| formula | space group | case | method | remark | ionization potential (IP) [eV] |
|---|---|---|---|---|---|
| (100)-oriented gadolinium manganite surface | Pnma, No. 62 | 11.1 Å slab | r2SCAN | not the ground state | 4.34 |
| (001)-oriented HgP2 surface | P4_32_12, No. 96 | 14.7 Å slab | PBEsol | - | 4.84 |
| (11-20)-oriented Ag2InO4Sc surface | P-3m1, No. 164 | 8.1 Å slab | PBEsol | - | 4.91 |
| (11-20)-oriented ordered Ba0.5Sr0.5Te surface | R3m, No. 160 | 4.7 Å slab | r2SCAN | - | 4.40 |
| (100)-oriented O8Sc2V3 surface | C2/m, No. 12 | 5.0 Å slab | r2SCAN+rVV10 | - | 1.38 |
| (11-20)-oriented BaO3Pd surface | P6_3mc, No. 186 | 8.5 Å slab | PBEsol | - | 4.95 |
| (11-20)-oriented CaCu2S2 surface | P-3m1, No. 164 | 15.4 Å slab | HSE06 | - | 4.64 |
| (001)-oriented BrHIn surface | C2/m, No. 12 | 8.9 Å slab | MVS | - | 5.54 |
| Bi2In2Sb2Te9 | C2/m, No. 12 | sheet, 2L | LDA | - | 5.28 |
| Cd3Se2Te | Imm2 | (100) surface, 13.2 Å film | HLE17 | - | 6.95 |
| (100)-oriented Ag2GeS2Se surface | Cmc2_1, No. 36 | 17.7 Å slab | r2SCAN | - | 5.68 |
| (11-20)-oriented CdInPSe surface | R3m, No. 160 | 6.3 Å slab | r2SCAN | - | 5.67 |